Simulation summary

α-Al2O3 (R-3c), complex formed by a carbon dopant on an oxygen site and a gallium dopant on an aluminum site (CO–GaAl), charge 0, spin 1, about C1 symmetry, nucleus: Al with 5 O at 1.82 to 2.05 Å and 1 C at 2.13 Å, 2.13 Å from the atom with the most spin by r²SCAN on HSE06 geometries (remark: the isotropic part lacks core polarization) => isotropic ²⁷Al HFCC 30.3 MHz, axial part b of the aluminum-27 hyperfine interaction (A∥ = A_iso + 2b) 6.07 MHz
wurtzite AlN, complex formed by a zirconium dopant on an aluminum site and the nitrogen self-interstitial (Zr_Al–N_i), charge -1, spin 1/2, about C1 symmetry, nucleus: Al with 5 N at 1.89 to 1.97 Å, 1.89 Å from the atom with the most spin by r²SCAN on HSE06 geometries (remark: this charge is never the stable one; the isotropic part lacks core polarization) => isotropic ²⁷Al HFCC -25.0 MHz, axial part b of the aluminum-27 hyperfine interaction (A∥ = A_iso + 2b) 2.16 MHz
cubic Y2O3 (Ia-3), complex formed by an aluminum dopant on an yttrium site and a vacant oxygen site (AlY–VO), charge +1, spin 1/2, on the Y site with 6 O at a mean 2.28 Å, about C1 symmetry, nucleus: Al with 4 O at 1.83 to 1.88 Å, part of the defect, 3.72 Å from the atom with the most spin by PBEsol on HSE06 geometries (remark: the isotropic part lacks core polarization) => isotropic ²⁷Al HFCC -2.49 MHz, axial part b of the aluminum-27 hyperfine interaction (A∥ = A_iso + 2b) 0.90 MHz